DFT results

1. threefold-coordinated Ge atom with one dangling bond and three Ge neighbours, near the interface between GeO$_2$ and Ge(111), 0.9 Å into the Ge from interface 2, total charge 0, reaction: Ge• + H2 → Ge-H + H: HISS (remark: one path at one site in one model; the released atom ends up bonded, not free; not checked against measurements) initial-state energy relative to the isolated neutral dangling bond and gas-phase H$_2$ 0.11 eV, ΔE$_{TS}$ vs. DB⁰ + H$_2$(g) 1.50 eV, final-state energy relative to the isolated neutral dangling bond and gas-phase H$_2$ 0.73 eV